Computed values

formula, system, method, remark, result
β-Ga2O3 (C2/m) with Pb on 8.33% of the Ga sites (3.2×10²¹ cm⁻³), "periodic array of neutral dopants, site beside 6 O, at the undoped r2SCAN lattice, site symmetry m, no spin-orbit coupling", TASK on r2SCAN geometries, not checked against measurements; its carriers are neither clearly free nor bound, computed ⟨E⟩ − Ev of the minority-spin impurity band in the bandgap 3.23 eV; computed lowest energy of the in-gap impurity band in the minority-spin channel with respect to the valence band edge 2.61 eV; computed minority-spin in-gap impurity band maximum above the valence band edge 3.43 eV; fractional occupancy of the in-gap impurity band in the minority-spin channel 1 %; Pb contribution to the minority-spin impurity band in the band gap 40 %; total projected weight on Pb's neighbors of the in-gap impurity states in the minority spin channel 49 %
Al(CH3)3 adsorbed on the Al-terminated Al3Ti(110) surface pre-covered by 8.6 Br nm⁻², slab area 1.4 × 10⁻¹⁴ cm² per cell, rev-vdW-DF2, the surface itself rearranges; the layer rearranges into a lower form than its reference; an adsorbed state may be short-lived; it may split as it lands; the layer has a lower arrangement that the search missed; may include a further rebuilding of the surface, total net Bader charge summed over the adsorbate atoms -0.01 e; adsorption-induced work function change 0.21 eV; highest harmonic wavenumber of the adsorbate 2999 cm^-1